{"compound": "InSbS₄", "space_group": "P2/m, no. 10", "method": "r2SCAN+rVV10", "heat capacity per unit mass at constant volume and 298 K [J/(g K)]": 0.373}